Computed values

crystal & case & theory & remark & isotropic hyperfine parameter a of ¹⁸⁹Os [MHz] \\
\hline
beta-Si$_{3}$N$_{4}$ & substitutional Os on the Si site, charge +1, spin 1/2, about Cs symmetry, nucleus: Os with 4 N at 1.84 to 1.96 Å, part of the defect and with the most spin & DD-PBE0 on HSE06 geometries & transition-metal guests' couplings missed their lab check; much of the isotropic part may be the PAW potential's error; the PAW potential made test molecules' isotropic parts too large; the orbital term is left out, and may be large; the isotropic part lacks core polarization & -295 \\